Simulation summary

Formula  Case  Method  Remark  Quadrupole coupling constant C_Q of ¹¹⁵In [MHz]
InGaZnO₄ (amorphous)  In atom (bonded to 5 O; to 6 O without the defect; 2.29 Å from the defect) at an O vacancy (charge +2; the missing O was bonded to 2 In and 2 Zn; nearest metals Zn at 2.2 Å, In at 2.3 Å, In at 2.4 Å, Zn at 2.5 Å and Zn at 3.4 Å)  LAK on r2SCAN geometries  such values missed their lab check, which had only other elements; a learned potential made the glass  -210